{"compound": "wurtzite CdS", "system": "Cd-site Er (Er(Cd))", "method": "DD-RSH-CAM", "nearest-neighbour Er–S distance, charge state +1 [Å]": 2.59, "distance of the Er atom from the lattice site, charge +1 [Å]": 0.06}